Simulation summary

[rev-vdW-DF2] reaction Hf(cyclo[CCHCHCHCH])(N(CH3)2)3* → Hf(N(CH3)2)3* + cyclo[CCHCHCHCH]* on Hf/N-terminated HfN(100) (remark: this method missed its lab check; an adsorbate's ring lies on the surface, and has nearly left its metal; no saddle was found on the path; the top lies below the separated reactants or products): peak energy of the proposed reaction pathway with respect to the adsorbed reactant = 0.67 eV